Calculated properties

P(NMe2)3 adsorbed on bare Cu(111), molecularly adsorbed at 1.14 per nm²; r2SCAN+rVV10; net charge of the adsorbed species by Bader partitioning 0.15 e; change in surface work function due to the adsorbate -1.88 eV
bare monoclinic HfO2(-111), etch step *Hf + *OH + HCl(g) → *Hf-Cl + H2O(g) (HCl turning OH into H2O; once the site has reacted with 1 HCl), 1.31 nm² cell; HSE06-D3(BJ)//r2SCAN+rVV10 (remark: not checked against measurements); adsorption energy E_ads prior to reaction, with negative values for exothermic adsorption -0.52 eV; energy of reaction from the isolated reactants to the adsorbed products, without desorption -0.92 eV
N on O's site in amorphous In-Ga-Zn oxide (In:Ga:Zn = 4:1:1), at an O site originally bonded to Ga at 1.98 Å, In at 2.11 Å, In at 2.23 Å, In at 2.43 Å; DD-PBE0 (remark: a learned potential made the glass; not checked against measurements, and a related check on crystals missed; one site in one model); reaction energy for filling the oxygen vacancy with ½N2 (charge state +2 → -1, Fermi level at the CBM, negative if favorable) 0.49 eV
NH3* dissociation to NH2* + H* on (CH3)3CN/Mo(110) with 2.9 (CH3)3CN species/nm², periodic surface cell of 1.75 square nanometres; harmonic transition-state theory on r2SCAN+rVV10//rev-vdW-DF2 (remark: the same calculation in rev-vdW-DF2 missed its lab check on clean surfaces' barriers); log10(k_f/s⁻¹) at 200 °C 6.9; log10(k_f/s⁻¹) at 300 °C 7.9; log10(k_f/s⁻¹) at 400 °C 8.6; log10 of the reverse reaction rate per site in s⁻¹ at unit coverages and 300 °C -2.0
diamond cubic Si (Fd-3m), interstitial Cu atom, spin magnetic moments of 0 and 1 μB in charge states +1 and 0, respectively; HSE06 (remark: depends on the cell's size; such energies were too low in their lab check); vertical transition energy for radiative electron capture, initial charge state +1 0.09 eV; vertical photoionization energy for electron emission from charge state 0 0.11 eV; vertical luminescence energy for valence-band hole capture, initial defect charge 0 1.03 eV; vertical photoionisation energy for hole release from charge state +1 1.05 eV
3 Pd atoms clustered on an α-cristobalite SiO2(101) surface having 4.9 single surface hydroxyls (one OH per Si) per nm², lowest-lying isomer found, unreacted with the support; r2SCAN+rVV10 (remark: this method missed its lab check; rests on an intact structure that is metastable against reacting with the surface); binding energy per atom relative to isolated adatoms (positive = bound) 0.52 eV; E_(N−1) + E_1 − E_N (adsorbed clusters and isolated adatom) 1.04 eV; E_b/n relative to isolated gas-phase atoms (positive = bound) 1.98 eV
RuB2 (Pmmn), after r2SCAN structural relaxation, unit cell with a < c < b; LAK; average carrier speed at the Fermi level 5.49 ×10⁵ m/s
Ge-I, substitutional O dopant, q = -2, off-site relaxation to a geometry resembling O_i + neighboring vacancy; PBEsol (remark: rough, as its electronic state depends on the k-points; the host's gap nearly or wholly closes in this functional; rough, as it relaxed to another structure than r2SCAN's; that move may be an artifact of one k-point; rough, as its distortion may be an artifact of one k-point); radial force constant for the shortest O–Ge contact (counting Ge atoms neighbouring O or its unrelaxed site) 10.5 eV/Å²; k_stretch(O–Ge) for the 2nd nearest Ge neighbouring O or its starting site 9.5 eV/Å²; stretching constant k(O–Ge) for the 3rd nearest Ge among atoms neighboring O or its starting site 0.3 eV/Å²; longitudinal spring constant between oxygen and its 4th through 5th nearest germanium atoms among the neighbors of its relaxed and initial positions 0.8 eV/Å²; longitudinal spring constant between oxygen and its 6th nearest germanium atom among the neighbors of its relaxed and initial positions 0.3 eV/Å²